Computed values

[HISS] cubic Al3Np in Pm-3m, Ca_Np center, 1 in every 8 substituted (remark: not the ground state): electronic DOS in a window of about ±0.4 eV centered on the Fermi energy = 0.491 states/eV per atom, DOS spin polarization near EF = 25.80 %, net spin magnetization integrated over the cell = 21.93 μB, maximum local spin moment = 3.031 μB
[GGA-PBEsol] cubic Bi2Na in Fd-3m, Ge_Bi center, 1 in every 16 substituted (remark: doubtful): electronic DOS in a window of about ±0.4 eV centered on the Fermi energy = 0.284 states/eV per atom
[MS-B86bl] DyPd2Pb in Fm-3m: electronic DOS in a window of about ±0.4 eV centered on the Fermi energy = 1.409 states/eV per atom, DOS spin polarization near EF = -66.71 %, maximum local spin moment = 4.619 μB
[r²SCAN] tetragonal Ge4Ni3TiY2 in P-4m2, Pd_Ni center (8-fold site), 1 in every 12 substituted: electronic DOS in a window of about ±0.4 eV centered on the Fermi energy = 0.458 states/eV per atom
[HSE06] tetragonal Ag2Al in P4/nmm, Cu_Ag center (next to 12 Ag), 1 in every 16 substituted (remark: doubtful): electronic DOS in a window of about ±0.4 eV centered on the Fermi energy = 0.322 states/eV per atom
[GGA-PBEsol] ThPo2Br2 in C2/m, Se substituting for Br, 1 in 12: electronic DOS in a window of about ±0.4 eV centered on the Fermi energy = 0.200 states/eV per atom
[BEEF-vdW] tetragonal Cu9Pd2Pt in P4/mmm, V_Cu⁰ center (site 4 of 4), simulation box of 48 atoms: electronic DOS in a window of about ±0.4 eV centered on the Fermi energy = 0.381 states/eV per atom
[EV93] hexagonal FeGeMn in P-62m, V_Mn⁰ center, simulation box of 27 atoms: electronic DOS in a window of about ±0.4 eV centered on the Fermi energy = 0.737 states/eV per atom, DOS spin polarization near EF = -35.54 %, net spin magnetization integrated over the cell = 39.89 μB, maximum local spin moment = 3.091 μB
[r²SCAN] orthorhombic CoFe4GeMn6 in Amm2: electronic DOS in a window of about ±0.4 eV centered on the Fermi energy = 0.735 states/eV per atom, DOS spin polarization near EF = 63.89 %, maximum local spin moment = 2.762 μB
[GGA-PBEsol] cubic AlCuPtZr in F-43m, V_Cu⁰ center, simulation box of 32 atoms: electronic DOS in a window of about ±0.4 eV centered on the Fermi energy = 0.441 states/eV per atom
[r²SCAN] BaSrGa2Al2 in P4mm, Li substituting for Ga (site 1 of 2), 1 in 8: electronic DOS in a window of about ±0.4 eV centered on the Fermi energy = 0.380 states/eV per atom
[r²SCAN] In2B2PSb3 in P-4m2: electronic DOS in a window of about ±0.4 eV centered on the Fermi energy = 0.086 states/eV per atom
[HSE06] orthorhombic AlCu5Ni2 in Pbam, V_Ni⁰ center, simulation box of 32 atoms: electronic DOS in a window of about ±0.4 eV centered on the Fermi energy = 0.254 states/eV per atom
[r2SCAN+SOC] orthorhombic Hf2MoSi2Ta in Pmc21, Ta_i⁰ center, simulation box of 24 atoms: electronic DOS in a window of about ±0.4 eV centered on the Fermi energy = 0.340 states/eV per atom
[GGA-PBEsol] tetragonal Co3Ti2Zr in P4/mmm: electronic DOS in a window of about ±0.4 eV centered on the Fermi energy = 0.933 states/eV per atom
[r²SCAN] triclinic C3Cu2S3 in P-1, Ga_C center (site 1 of 3), 1 in every 12 substituted: electronic DOS in a window of about ±0.4 eV centered on the Fermi energy = 0.238 states/eV per atom